Simulation summary

PBEsol ΔSCF on r²SCAN+rVV10 geometries gives a surface Ir atom (bonded to H and 9 Ir, and to Al of the adsorbate; 1.1 Å below the adsorbate-free surface's top heavy atom) beside reacted AlHMe2 (split into CH3Al (on Ir and O), H (on Ir) and CH3 (on O)) on O-covered Ir(111) (0.25 ML, fcc sites, 2×2) (coverage 0.98 × 10¹⁴ cm⁻²) (remark: its lab check passed, but had no case like this; other products may be lower) an Ir 4f7/2 core-level binding energy (CLBE, Fermi-level reference, aligned to one measured peak) of 60.54 eV and a binding energy offset of the iridium 4f7/2 photoemission peak from the substrate's own peak of -0.27 eV.